1. A15 V3Pt (Pm-3n), Bi substituting for V, 1 in 24: r2SCAN+SOC density of states within about 0.4 eV of the Fermi energy 1.057 states/eV per atom
2. CaPdZn11 (P-1), Cu substituting for Zn (next to 1 Ca, 1 Pd and 12 Zn), 1 in 22: DFT-HSE06 density of states within about 0.4 eV of the Fermi energy 0.290 states/eV per atom